- tetragonal AlGe2Sb [I-42d], (001) in-plane biaxial strain of +0.8%: DFT (r2SCAN) strain energy per atom 1.072 meV/atom, average in-plane normal stress (+ tensile, − compressive) 0.805 GPa
- antifluorite Mg2Si, +2.4% [001] uniaxial strain, lateral dimensions fixed: DFT (LDA) strain energy per atom 4.705 meV/atom, uniaxial stress (tension positive) 2.963 GPa
- orthorhombic FeSe2, (010) in-plane biaxial strain of +1%: DFT (PBEsol) strain energy per atom 3.136 meV/atom, average in-plane normal stress (+ tensile, − compressive) 3.206 GPa
- trigonal Al3P2As [P3m1], (0001) in-plane biaxial strain of +0.75%: DFT (PBEsol) strain energy per atom 1.286 meV/atom, average in-plane normal stress (+ tensile, − compressive) 1.301 GPa
- tetragonal MgZn2O3 [I-4m2], (110) in-plane biaxial strain of -0.75%: DFT (PBEsol) strain energy per atom 0.468 meV/atom, average in-plane normal stress (+ tensile, − compressive) -0.765 GPa
- monoclinic SnPb4SeTe4 [C2/m], +2% [001] uniaxial strain, lateral dimensions fixed: GFN1-xTB (tight binding) strain energy per atom 4.255 meV/atom, uniaxial stress (tension positive) 2.399 GPa
- cubic ZrNi4Ag [F-43m], (001) in-plane biaxial strain of +1.2%: EAM (force field) strain energy per atom 2.370 meV/atom, average in-plane normal stress (+ tensile, − compressive) 2.348 GPa
- tetragonal Ba2Sr2P2O [I4/mmm], ε_biax = +2% in the (001) plane, all other strains zero: DFT (PBEsol) strain energy per atom 8.613 meV/atom, average in-plane normal stress (+ tensile, − compressive) 2.382 GPa
- monoclinic ordered GeS0.2Se0.2Te0.6 [Cm], (001) in-plane biaxial strain of +2%: DFT (PBEsol) strain energy per atom 4.267 meV/atom, average in-plane normal stress (+ tensile, − compressive) 1.400 GPa
- LiZrRhSn [F-43m], -2.25% biaxial strain in the (001) plane, other dimensions held: DFT (LDA) strain energy per atom 17.74 meV/atom, average in-plane normal stress (+ tensile, − compressive) -8.279 GPa
- rhombohedral ordered In0.2Ga0.8P0.6As0.4 [R3m], +1.5% [11-20] uniaxial strain, lateral dimensions fixed: r2SCAN+rVV10 strain energy per atom 2.251 meV/atom, uniaxial stress (tension positive) 2.144 GPa
- rhombohedral Cs3Au3P2 [R-3m], +2.25% [11-20] uniaxial strain, lateral dimensions fixed: DFT (PBEsol) strain energy per atom 1.337 meV/atom, uniaxial stress (tension positive) 0.595 GPa
- cubic Sr2AlNbO6 [Fm-3m], ε_biax = +1% in the (110) plane, all other strains zero: DFT (LDA) strain energy per atom 2.963 meV/atom, average in-plane normal stress (+ tensile, − compressive) 4.458 GPa
- tetragonal ordered Sn0.3Si0.7 [I-4m2], -1.5% [110] uniaxial strain: GFN1-xTB (tight binding) strain energy per atom 1.187 meV/atom, uniaxial stress (tension positive) -0.915 GPa
- tetragonal InO [I4/mmm], ε_biax = +2% in the (001) plane, all other strains zero: DFT (LDA) strain energy per atom 9.222 meV/atom, average in-plane normal stress (+ tensile, − compressive) 4.322 GPa
- orthorhombic LaGaO3, (001) in-plane biaxial strain of -0.75%: DFT (PBEsol) strain energy per atom 1.062 meV/atom, average in-plane normal stress (+ tensile, − compressive) -1.960 GPa